With DFT-PBEsol, we obtain for SrPb2Al3Ge3H3 (R3) (remark: doubtful: the cell and its end members may not have kept one structure) an energy relative to the composition-weighted average of SrAlGeH and PbAlGeH in their P3m1 forms of 6.077 meV/atom.